Simulation summary

PBEsol run on Ge2Sb2SeTe4 [Cm, monoclinic], -4.5% (010) biaxial strain finished: mean biaxial stress (tension positive) = -5.250 GPa
PBE run on SnZnO2 [Pm, monoclinic] finished: E_form = -1.14 eV/atom
PET-OMat-S (machine-learned potential) run on ZnBeSe2 [P3m1, trigonal] finished: lowest Γ-point phonon frequency excluding acoustic modes (imaginary reported as negative) = 74.65 cm^-1
MACE-MPA-0+D3(BJ) (machine-learned potential) run on ZnAg2SiSe4 [C2, monoclinic], ordered variant in C2 finished: E_form = -0.26 eV/atom
Stillinger-Weber (force field) run on Hg4S3Se [P3m1, trigonal] (remark: without LO-TO splitting) finished: highest phonon wavenumber at q = 0 (without LO–TO splitting) = 345 cm^-1
PBE run on Ga3InN3As [Amm2, orthorhombic] finished: density of states N(E) averaged over approximately EF ± 0.2 eV = 0.088 states/eV per atom
PBE+U run on CrAgCsO3 [C2/c, monoclinic] finished: cell length a = 6.431 Å, b = 13.31 Å, length of lattice vector c = 5.576 Å, angle between the a and c axes of the conventional cell = 100.4 deg
PBE run on zirconium oxide (ZrO2) [P4_2/mnm, tetragonal], same cell size and shape as TiO2 (remark: without LO-TO splitting) finished: highest phonon wavenumber at q = 0 (without LO–TO splitting) = 987 cm^-1; vs measured: unstrained ZrO2 (monoclinic, P21/c): highest zone-centre phonon 757 cm⁻¹ (highest Raman-active mode, Raman spectroscopy)